- bare TiN(100), Mo(CO)6 adsorbed on a full inhibitor layer of diethyl sulfide (bound by Et2S → C2H5S* + C2H5*; 2.2 per nm²), less one molecule per cell,, 1.78 nm² cell, gas at 10 Pa: transition-state theory on r2SCAN+rVV10 (remark: not checked against measurements; the inhibitors move aside, over an unknown barrier; with estimated vibrations) log10 of the equilibrium fractional coverage by the intact molecule, ignoring reactions (250 °C) -2.9
- bare Ru(0001) slab, (cyclopentadienyl)tris(dimethylamido)hafnium adsorbed on a full inhibitor layer of octylphosphonic acid (bound by OctPO3H2 → PC8H18O3* + ½ H2; 5.7 per nm²), 1.57 nm² surface unit cell, gas-phase pressure of 10 Pa: transition-state theory on rev-vdW-DF2//r2SCAN+rVV10 (remark: not checked against measurements; with estimated vibrations) log10 of the equilibrium fractional coverage by the intact molecule, ignoring reactions (250 °C) -12.0
- bare β-Mo2N(001), (dimethylamino)trimethylsilane adsorbed, 1.44 nm² surface unit cell, gas-phase pressure of 10 Pa: transition-state theory on optB88-vdW//r2SCAN+rVV10 (remark: not checked against measurements; its electronic state is in doubt; r2SCAN+rVV10's magnetism here may be an artefact; the slab has a lower form) log10 of the equilibrium fractional coverage by the intact molecule, ignoring reactions (250 °C) -2.2
- amorphous HfO2 surface bearing 6.7 OH groups per nm², diethylzinc adsorbed on a full inhibitor layer of aniline (bound by aniline + OH* → C6H6N* + H2O; 4.2 per nm²), 1.19 nm² surface unit cell, gas-phase pressure of 10 Pa: transition-state theory on optB88-vdW//r2SCAN+rVV10 (remark: not checked against measurements; one patch of a glass that a learned potential made; with estimated vibrations) log10 of the equilibrium fractional coverage by the intact molecule, ignoring reactions (250 °C) -7.2
- (101) surface of α-cristobalite SiO2 with an areal chlorine density of 4.9 nm⁻², bis(ethylbenzene)molybdenum adsorbed, 1.63 nm² surface unit cell, gas-phase pressure of 10 Pa: transition-state theory on r2SCAN+rVV10 (remark: not checked against measurements) log10 of the equilibrium fractional coverage by the intact molecule, ignoring reactions (250 °C) -8.8
- bare Mo(110) slab, MoO2Cl2 adsorbed on a full inhibitor layer of CF3C2H4SH (bound by CF3C2H4SH → C3H4SF3* + ½ H2; 5.9 per nm²), 1.54 nm² surface unit cell, gas-phase pressure of 10 Pa: transition-state theory on rev-vdW-DF2//r2SCAN+rVV10 (remark: not checked against measurements; it binds more strongly between the inhibitors; its electronic state is in doubt; with estimated vibrations) log10 of the equilibrium fractional coverage by the intact molecule, ignoring reactions (400 °C) -11.6
- amorphous Al2O3 slab terminated by 7.2 F per nm², (1-ethyl-1,4-cyclohexadiene)(ethylbenzene)ruthenium adsorbed, 1.11 nm² surface unit cell, gas-phase pressure of 10 Pa: transition-state theory on rev-vdW-DF2//r2SCAN+rVV10 (remark: not checked against measurements; one patch of a glass that a learned potential made; the slab has a lower form) log10 of the equilibrium fractional coverage by the intact molecule, ignoring reactions (250 °C) -3.4
- amorphous WO3 with 4.1 OH per nm² (a model of tungsten's native oxide), carrying the product of O-H* + RuCpEt(CO)2 → O-Ru(C5H5)(CO)2* + C2H6, H2 adsorbed, 1.46 nm² surface unit cell, gas-phase pressure of 10 Pa: transition-state theory on optB88-vdW//r2SCAN+rVV10 (remark: not checked against measurements; one patch of a glass that a learned potential made; the precursor's own reaction is doubtful) log10 of the equilibrium fractional coverage by the intact molecule, ignoring reactions (250 °C) -8.0
- amorphous InGaZnO4 surface bearing 6.9 OH groups per nm², tetrakis(tert-butoxo)hafnium adsorbed, 2.33 nm² surface unit cell, gas-phase pressure of 10 Pa: transition-state theory on r2SCAN+rVV10 (remark: not checked against measurements; includes a rearrangement of the surface; one patch of a glass that a learned potential made; the adsorbed molecule has a nearly broken bond; the slab has a lower form) log10 of the equilibrium fractional coverage by the intact molecule, ignoring reactions (250 °C) 0.0
- bare W(110), methoxo(methyl)bis(methylcyclopentadienyl)hafnium adsorbed on a full inhibitor layer of butanethiol (bound by BuSH → C4H9S* + ½ H2; 6.1 per nm²), 1.48 nm² cell, gas at 10 Pa: transition-state theory on r2SCAN+rVV10 (remark: not checked against measurements; with estimated vibrations) log10 of the equilibrium fractional coverage by the intact molecule, ignoring reactions (250 °C) -10.3
- bare cubic TaN(100), distorted, tetrakis(dimethylamido)hafnium adsorbed on a full inhibitor layer of ethanol (bound by EtOH → C2H5O* + ½ H2; 7.8 per nm²), 1.54 nm² cell, gas at 10 Pa: transition-state theory on r2SCAN+rVV10 (remark: not checked against measurements; its electronic state is in doubt; the ideal slab's distortion is peculiar to this cell; with estimated vibrations) log10 of the equilibrium fractional coverage by the intact molecule, ignoring reactions (250 °C) -10.5
- bare Cu(111) slab, tricarbonyl(1,3-cyclohexadiene)ruthenium adsorbed on a full inhibitor layer of pyridine (bound by pyridine → C5H4N* + ½ H2; 4.7 per nm²), less one molecule per cell,, 1.48 nm² surface unit cell, gas-phase pressure of 10 Pa: transition-state theory on r2SCAN+rVV10 (remark: not checked against measurements; with estimated vibrations) log10 of the equilibrium fractional coverage by the intact molecule, ignoring reactions (250 °C) -8.5
- amorphous Si3N4 with surface densities of 4.3 NH2 and 4.3 NH per nm², tetrakis(dimethylamido)hafnium adsorbed on a full inhibitor layer of (3-aminopropyl)triethoxysilane (bound by APTES → SiC9H22NO3* + H*; 1.7 per nm²), 1.16 nm² surface unit cell, gas-phase pressure of 10 Pa: transition-state theory on ωB97M-V//r2SCAN+rVV10 (remark: not checked against measurements; one patch of a glass that a learned potential made; the reference layer relaxed to a lower form; the slab has a lower form; with estimated vibrations) log10 of the equilibrium fractional coverage by the intact molecule, ignoring reactions (250 °C) -10.8
- OH-terminated a-MoO3 (4.1 OH/nm²) as a model for molybdenum native oxide, H2O adsorbed on a full inhibitor layer of pyridine (bound by pyridine → C5H4N* + H*; 2.0 per nm²), 1.46 nm² surface unit cell, gas-phase pressure of 10 Pa: transition-state theory on rev-vdW-DF2//r2SCAN+rVV10 (remark: r2SCAN+rVV10 missed its lab check on layers' densities and losses; a structure isn't fully relaxed; its electronic state is in doubt; one patch of a glass that a learned potential made) log10 of the equilibrium fractional coverage by the intact molecule, ignoring reactions (250 °C) -7.5
- Si(100)-2×1 fully covered by H–Si–Si–NH2 dimers with the same orientation along the row, Mo(CO)6 adsorbed, 1.18 nm² surface unit cell, gas-phase pressure of 10 Pa: transition-state theory on rev-vdW-DF2//r2SCAN+rVV10 (remark: not checked against measurements) log10 of the equilibrium fractional coverage by the intact molecule, ignoring reactions (250 °C) -10.0
- hydroxylated monoclinic ZrO2(-111), with 4.5 bridging OH per nm², carrying the product of Ru(dmbd)(CO)3 → Ru(dmbd)(CO)2* + CO, H2 adsorbed, 1.33 nm² surface unit cell, gas-phase pressure of 10 Pa: transition-state theory on HSE06-D3(BJ)//r2SCAN+rVV10 (remark: not checked against measurements) log10 of the equilibrium fractional coverage by the intact molecule, ignoring reactions (250 °C) -7.7
- hydroxylated wurtzite ZnO(0001), with 5.6 bridging OH per nm², MoCl5 adsorbed on a full inhibitor layer of aniline (bound by aniline + OH* → C6H6N* + H2O; 4.9 per nm²), less one molecule per cell,, 1.44 nm² cell, gas at 10 Pa: transition-state theory on r2SCAN+rVV10 (remark: not checked against measurements; the adsorbed precursor is ionized, so this holds only at about one per cell; the polar slab has an unscreened field; with estimated vibrations) log10 of the equilibrium fractional coverage by the intact molecule, ignoring reactions (400 °C) -6.3
- hydroxylated rutile SnO2(110), with 4.7 terminal OH and 4.7 bridging OH per nm², tricarbonyl(trimethylenemethane)ruthenium adsorbed, 1.29 nm² surface unit cell, gas-phase pressure of 10 Pa: transition-state theory on rev-vdW-DF2//r2SCAN+rVV10 (remark: not checked against measurements; sensitive to the slab's thickness) log10 of the equilibrium fractional coverage by the intact molecule, ignoring reactions (250 °C) -9.6